First-principles data

monoclinic sodium orthoniobate [P2_1] | r2SCAN meta-GGA | shear modulus: 11.4 GPa | Young's modulus: 31 GPa